DFT results

formula & space group & system & method & remark & result \\
\hline
gas-phase ligand-exchange reaction MoO2F2 + AlCl3 → MoO2ClF + AlCl2F & - & - & PBE0-D3(BJ)//ωB97X-D3(BJ) & not checked against measurements & reaction enthalpy at 298 K -23.0 kJ/mol \\
D022 HfGa3 & I4/mmm & DFT-r2SCAN optimised crystal structure & HSE06 + Boltzmann transport with a constant mean free path & the same calculation in r2SCAN missed its lab check; the mean Hall coefficient's sign depends on the scattering that is assumed & ordinary weak-field Hall coefficient at 295 K (negative if electron-like) (field along a) 2.31 ×10⁻¹⁰ m³/C; ordinary weak-field Hall coefficient at 295 K (negative if electron-like) (field along c) 2.32 ×10⁻¹⁰ m³/C; ordinary weak-field Hall coefficient at 295 K (negative if electron-like) (averaged over directions) 2.32 ×10⁻¹⁰ m³/C \\
bare NiAl(110) surface & - & reaction HfCl4 → HfCl3* + Cl* at a full inhibitor layer of aniline (bound by aniline → C6H6N* + ½ H2; 4.3 per nm²), in-plane cell area 0.92 nm², pressure of the gas 10 Pa & transition-state theory on r²SCAN+rVV10 & not checked against measurements; the inhibitors move aside, over an unknown barrier; the product can fall back, so it assumes a further step that takes 1 s; the top may be a constrained point on the way into the layer; with estimated vibrations & log10 of the net rate per site in s⁻¹, ignoring competing reactions (150 °C) -18.1; log10 of the net rate per site in s⁻¹, ignoring competing reactions (250 °C) -17.0; log10 of the net rate per site in s⁻¹, ignoring competing reactions (350 °C) -16.3 \\
Al3Sc & - & close-packed A-step edge (square microfacet) on the (111) face, L12 structure, unreconstructed, one layer high, from the vicinal (223) surface with terraces 11.6 Å wide, lowest-energy edge termination in PBEsol at midway chemical potentials, whose least coordinated atom is Sc with 7 neighbours, with 0.33 more Sc atoms per period than the crystal and its terraces would have & LDA on rescaled PBEsol geometries & the same calculation in r2SCAN+rVV10 missed its lab check & step formation energy per period (chemical potentials midway between the pure elements' limits) 532 meV; step formation energy per length (chemical potentials midway between the pure elements' limits) 93.2 meV/Å; step formation energy per period (Al-rich, at pure Al's chemical potential) 864 meV; step formation energy per period (Sc-rich, at pure Sc's chemical potential) 200 meV \\
an adlayer of acac on Ru(0001) & - & 1.59 nm² cell, acac: acetylacetonate & rev-vdW-DF2 & - & work function (4.4 per nm²) 3.12 eV; mean Bader charge per adsorbate (4.4 per nm²) -0.67 e \\
gaseous Ru(C6H6)(cod)⁻ & - & doublet, anion of: (benzene)(1,5-cyclooctadiene)ruthenium & ωB97X-D3(BJ) & the ion is at best metastable & shortest Ru-C distance (center to ligand) 2.081 Å; longest Ru-C distance (center to ligand) 2.594 Å; C6H6-Ru-cod angle 176 degrees \\
(10-14) MgCl2 & - & reaction Mg(py)* + pyridine(g) → Mg(py)2* (py = pyridine) at a top Mg atom (originally bonded to 5 Cl), 1.56 nm² supercell & ωB97M-V//r²SCAN+rVV10 & not checked against measurements; a state may be metastable & reaction energy of the ligand's uptake -0.30 eV \\
AlN(10-10) surface with one OH on every surface Al atom and one H on every surface N atom & - & etch step *Al + *OH + HBr(g) → *Al-Br + H2O(g) (HBr turning OH into H2O), cell area 0.93 nm² & r²SCAN+rVV10 & the saddle covers only a later part of the step; the surface is metastable, as it has a lower form & zero-point correction to the activation barrier (from the start of the path) 0.02 eV; zero-point correction to the transition-state energy (relative to the separated reactants) 0.15 eV \\
single oxygen vacancy near the interface between (100)-oriented orthorhombic Hf0.5Zr0.5O2 and the amorphous SiO2 beneath it & - & 2.1 Å into the amorphous SiO2 from interface 2, at a site bonded to 2 Si, Fermi level at the VBM of orthorhombic Hf0.5Zr0.5O2, against O2 molecules & r2SCAN & one site in one model; not checked against measurements & formation energy (charge +1) 5.37 eV; formation energy (charge 0) 5.28 eV \\
amorphous HfO2 with 6.7 OH/nm² & - & reaction Hf(NMe2)4 → HfC8H24N4(H)* (in which the surface's O-H bond parts, with what it took from the surface in brackets; Hf(NMe2)4 = tetrakis(dimethylamido)hafnium) at a full inhibitor layer of acetylacetone (enol) (bound by Hacac + OH* → C5H7O2* + H2O; 3.3 per nm²), surface cell area 1.19 nm² & r²SCAN+rVV10 & not checked against measurements; one patch of a glass that a learned potential made & transition-state energy (relative to the separated reactants) 0.26 eV; activation barrier (from the adsorbed state) 1.00 eV; shift of the transition-state energy by the inhibitor (inhibited less uninhibited surface, each at its best site) 2.71 eV; reaction energy (from the separated reactants to the adsorbed products) -0.53 eV \\
amorphous gallium zinc oxide with an atomic Ga:Zn ratio of 2:1 & - & Ga atom (neighbours O at 1.84, 1.85 and 1.90 Å; H at 1.63 Å; nearest metal Ga at 3.12 Å; 1.63 Å from the defect) at an O vacancy holding one H (charge 0; as H on metal; the missing O was bonded to 3 Ga; nearest metals Ga at 1.6 Å, Ga at 1.9 Å, Ga at 2.1 Å, Ga at 3.6 Å and Ga at 3.6 Å) & LAK on r²SCAN geometries & a learned potential made the glass; this form is never the stable one in HSE06 & net s spin on the atom (in its PAW sphere) 0.031 electrons; net p spin on the atom (in its PAW sphere) 0.038 electrons; net d spin on the atom (in its PAW sphere) 0.007 electrons \\
bare Cu(111) & - & reaction Hf(MeCp)2Me(OMe) → Hf(MeCp)2(OMe)* + Me* (Hf(MeCp)2Me(OMe) = methoxo(methyl)bis(methylcyclopentadienyl)hafnium), 1.48 nm² cell & RPBE//r²SCAN+rVV10 & not checked against measurements & reaction energy (from the separated reactants to the adsorbed products) 1.60 eV \\
P + Au system (two neutral atoms in free space) & - & lowest-energy state found, zero impact parameter, as a function of c.m. collision energy & scalar-relativistic Hartree-Fock & not checked against measurements & distance of closest approach (at 1 eV) 1.869 Å; distance of closest approach (at 3 eV) 1.766 Å; distance of closest approach (at 10 eV) 1.554 Å; distance of closest approach (at 30 eV) 1.323 Å; distance of closest approach (at 100 eV) 1.061 Å; distance of closest approach (at 300 eV) 0.831 Å \\
clean (111) surface of palladium & - & Cl atom (bonded to 3 Pd of the surface) of the adsorbed product of the step MoO2Cl2 → MoO2Cl* + Cl*, coverage 0.95 × 10¹⁴ cm⁻² & r²SCAN ΔSCF on r²SCAN+rVV10 geometries & its lab check passed, but had no case like this; the product may have lower forms & core-level Cl 2p3/2 binding energy (from the Fermi level, calibrated to one measured line) 197.95 eV \\
gaseous TiBr4 & - & name: titanium tetrabromide & PBE0-D3(BJ)//ωB97X-D3(BJ) & not checked against measurements & adiabatic ionization energy 10.17 eV; vertical electron affinity 2.49 eV; adiabatic electron affinity 2.97 eV; anion vertical detachment energy 3.28 eV \\
gas-phase reaction [W(OEt)5]2 → 2 W(OEt)5 & - & - & a collision-limit estimate on ωB97M-V//PBE0-D3(BJ) & not checked against measurements; a ground state's spin is unsure & log10 of an upper bound on the high-pressure rate constant in s⁻¹ (200 °C) 3.5; log10 of an upper bound on the high-pressure rate constant in s⁻¹ (300 °C) 6.6; log10 of an upper bound on the high-pressure rate constant in s⁻¹ (400 °C) 8.8 \\